formula, symmetry, case, method, result
rhombohedral Ge7Si3, "R3m, rhombohedral", "neutral germanium-on-silicon antisite (site 3 of 3), cell size N_atoms = 40", SCAN, calculated width of the largest electronic gap close to EF 0.471 eV; calculated energy separation between the highest filled and lowest empty states 0.471 eV
rhombohedral Ba3TaNbO8, "R3m, rhombohedral", -, HSE06@PBE, calculated energy gap 6.1 eV